RPBE predicts that B in fcc Cu (at the Σ5 (001) twist GB) (1.56 solute atoms per nm²) (remark: the same calculation in r2SCAN missed its lab check) has a segregation energy from its most stable site in bulk Cu (negative if bound) (most stable site) of -1.28 eV.